First-principles data

Within r2SCAN, a Zn atom (bonded to 4 O; to 5 O without the defect; 3.60 Å from the defect) at interstitial H (charge -1; as a hydroxyl; nearest metals Ga at 2.4 Å, In at 2.6 Å, Ga at 2.7 Å, Ga at 2.9 Å and Zn at 3.1 Å) in amorphous InGaZnO4 cooled from the melt at 3 K/ps (remark: not checked against measurements; a learned potential made the glass; metals trap two of the electrons, and in HSE06 such forms are almost never as stable as charge +1; without the cell's charged background, about 0.2 eV higher per unit of positive charge; with the core hole its sign may differ) is found to have a Zn 1s binding energy shift in the initial-state approximation, relative to the Zn mean in the pristine film of 0.34 eV and a ΔE_B(Zn 1s, initial state) with respect to the same site in the defect-free cell of 0.43 eV.